1. Zn3SiSe2F6 [P-3m1], on the lattice of Zn3SiS2F6: CAM-B3LYP calculated E_g 7.0 eV
2. NbW4Co5 [P4/mmm]: r²SCAN calculated E_g 0.0 eV